Simulation summary

Br₄Cl₂K₂Th [C2/m] by r2SCAN+rVV10 -> occupied Br 4p band centre relative to the VBM -1.01 eV, number of electrons in occupied 3p states per Cl atom 5.5, occupied Cl 3p band centre relative to the VBM -1.57 eV
Cs3TlCa2Br9 [P-3m1] by r2SCAN+rVV10 -> occupied Br 4p band centre relative to the VBM -2.25 eV